First-principles data

According to r²SCAN, tetragonal VCrC in No. 129 has a density of 6.16 g/cm³, an energy above competing phases of 67 meV/atom, a cohesive energy of 5.60 eV/atom and a states at Fermi level of 0.39 per eV per atom.